DFT results

We ran PET-OMAD-S (machine-learned potential) on TaRe (space group P4/nmm) and found that its volume is 16.0 Å³ per atom.

We ran r²SCAN on La2PbHfO6 (space group R-3) (at 1.5 GPa) and found that its volume is 15.9 Å³ per atom.

When Nb5CN4 (space group R-3m) is calculated with r²SCAN, the volume is 10.9 Å³ per atom.

We ran SevenNet-0+D3(BJ) (machine-learned potential) on Bi2Sb2S3Te3 (space group R3m) ((001) in-plane biaxial strain of +3%) and found that its volume is 28.8 Å³ per atom.